Simulation summary

## Cr1 F7 Pb2 in P2_1/c
r²SCAN+U results
nearest neighbours (Cr–F): 1.89 Å
nearest neighbours (Pb–F): 2.34 Å

## Cl6 Dy1 Rb3 in P2_1/c
r²SCAN+rVV10 results
nearest neighbours (Dy–Cl): 2.63 Å
nearest neighbours (Rb–Cl): 3.16 Å